Simulation summary

When zinc-blende ZnS (F-43m) is calculated with PBEsol+D3(BJ), the orientationally averaged effective hole mass (harmonic average) is 0.342 m_e. In the lab, ZnS (F-43m) shows a hole mass of 0.59 m_e (zincblende, 300 K).
When aluminum nitride (+2% (0001) biaxial strain) is calculated with WC, the orientationally averaged effective hole mass (harmonic average) is 0.645 m_e.
We ran optB86b-vdW on cristobalite-type boron phosphate (remark: doubtful) and found that its orientationally averaged effective hole mass (harmonic average) is 3.704 m_e.
When iron diphosphide (No. 58) (keeping the RuP2 lattice) is calculated with r2SCAN meta-GGA, the orientationally averaged effective hole mass (harmonic average) is 2.475 m_e.